costibite (cobalt sulfoantimonide), -1% biaxial strain in the (100) plane by optB88-vdW → energy relative to the unstrained cell 2.607 meV/atom, mean in-plane stress, positive in tension -2.408 GPa
NaSbBr₂Cl₂ (space group Pm), +2% biaxial strain in the (100) plane by PET-MAD-S 1.6+D3(BJ) (machine-learned potential) → energy relative to the unstrained cell 2.543 meV/atom, mean in-plane stress, positive in tension 0.667 GPa
Cd2STe (space group P3m1), +3% biaxial strain in the (0001) plane by PET-OMat-S (machine-learned potential) → energy relative to the unstrained cell 11.83 meV/atom, mean in-plane stress, positive in tension 1.974 GPa
intermetallic Fe₅Co₂PdNi₂ (space group P4/mmm), +1.5% uniaxial strain along [001] by PBE (remark: doubtful) → energy relative to the unstrained cell 0.889 meV/atom, uniaxial stress, positive in tension 0.821 GPa
Co₂GeS₂Se (space group P2₁), +2.4% biaxial strain in the (010) plane, other dimensions held by PBEsol → energy relative to the unstrained cell 18.09 meV/atom, mean in-plane stress, positive in tension 8.324 GPa
rhenium tungsten molybdenum oxide Re₂WMoO₁₂ (space group P4mm), -0.8% biaxial strain in the (001) plane by CHGNet 0.3.0 (machine-learned potential) → energy relative to the unstrained cell 2.847 meV/atom, mean in-plane stress, positive in tension -4.070 GPa
gallium aluminum selenide GaAlSe₃ (space group C2/m), +2% biaxial strain in the (001) plane, other dimensions held by PET-OMat-S (machine-learned potential) → energy relative to the unstrained cell 7.872 meV/atom, mean in-plane stress, positive in tension 2.599 GPa
GeSi3 (space group P-4m2), -1.5% biaxial strain in the (100) plane by PBE → energy relative to the unstrained cell 5.751 meV/atom, mean in-plane stress, positive in tension -2.914 GPa
intermetallic Na₈InHg₃Pb₄ (space group P6̄m2), +3% biaxial strain in the (0001) plane by PET-MAD-S 1.6 (machine-learned potential) → energy relative to the unstrained cell 9.664 meV/atom, mean in-plane stress, positive in tension 1.716 GPa
intermetallic Co₂Pt₂PdNi (space group C2/m), -0.5% biaxial strain in the (001) plane by MACE-MPA-0 (machine-learned potential) → energy relative to the unstrained cell 0.726 meV/atom, mean in-plane stress, positive in tension -1.755 GPa
magnesium zinc oxide MgZnO₂ (space group P3m1), -1% biaxial strain in the (0001) plane by rigid-ion Morse (force field) → energy relative to the unstrained cell 1.234 meV/atom, mean in-plane stress, positive in tension -1.690 GPa
WMoN2 (space group P3m1), +0.5% biaxial strain in the (0001) plane by PET-MAD-S 1.6 (machine-learned potential) → energy relative to the unstrained cell 0.893 meV/atom, mean in-plane stress, positive in tension 2.795 GPa